When zinc sulfide (ZnS) (No. 216) (under uniaxial tension along [110], all other stress components relaxed) is calculated with r²SCAN, the stiffness of the softest long-wavelength acoustic wave (at 20% tensile strain) is 4.6 GPa.
We ran r²SCAN on WC (P-6m2) (WC-type structure, in compression along [10-10], other stresses relaxed) and found that its stiffness of the softest long-wavelength acoustic wave (at 10% compressive strain) is 190.3 GPa and its stiffness of the softest long-wavelength acoustic wave (at 14% compressive strain) is 103.8 GPa.
When iridium monosilicide (IrSi) (No. 62) (MnP-type, b < a < c, uniaxial tension along [001], all other stress components relaxed) is calculated with r²SCAN, the stiffness of the softest long-wavelength acoustic wave (at 15% tensile strain) is 38.9 GPa.
We ran r²SCAN on nickel monosilicide (NiSi) (No. 62) (MnP structure with b < a < c, strained uniaxially along the (010) normal, no lateral cell relaxation) (remark: past the first instability in r2SCAN) and found that its stiffness of the softest long-wavelength acoustic wave (at 15% tensile strain) is 26.5 GPa, its stiffness of the softest long-wavelength acoustic wave (at 18% tensile strain) is 27.5 GPa and its stiffness of the softest long-wavelength acoustic wave (at 30% tensile strain) is -100.9 GPa.
We ran r²SCAN on osmium (Os) (No. 194) (sheared along [1-100] on (0001), cell otherwise free to relax) and found that its stiffness of the softest long-wavelength acoustic wave (at 12.2% shear strain) is 16.5 GPa.
We ran PBEsol on cobalt (Co) (No. 194) (uniaxial tension along [0001] superimposed on a constant hydrostatic pressure of 4 GPa, other stress components relaxed, stress and strain relative to the hydrostatic state) (remark: past the first instability in PBEsol) and found that its stiffness of the softest long-wavelength acoustic wave (at 12.5% tensile strain) is 35.0 GPa and its stiffness of the softest long-wavelength acoustic wave (at 20% tensile strain) is -2.4 GPa.
When Ag3Sn (No. 59) (D0a, cell axes b < c < a, (010) plane sheared toward [001], stress-free in all other components) is calculated with r²SCAN, the stiffness of the softest long-wavelength acoustic wave (at 9.6% shear strain) is 7.3 GPa.
We ran r²SCAN on titanium trialuminide (TiAl3) (No. 139) (D0₂₂, uniaxial tension along [110], other stresses relaxed) (remark: run without spin, though a magnetic state lies lower at the highest stress) and found that its stiffness of the softest long-wavelength acoustic wave (at 15% tensile strain) is 16.2 GPa.
We ran r²SCAN on BaF2 (Fm-3m) (fluorite-type structure, in shear on (001) along [100], other stresses relaxed) and found that its stiffness of the softest long-wavelength acoustic wave (at 21% shear strain) is 13.2 GPa and its stiffness of the softest long-wavelength acoustic wave (at 28% shear strain) is 6.2 GPa.
We ran r²SCAN on tin (Sn) (No. 141) (β-Sn structure, shear on the (010) plane in the [001] direction, all other stress components relaxed) and found that its stiffness of the softest long-wavelength acoustic wave (at 7% shear strain) is 5.3 GPa.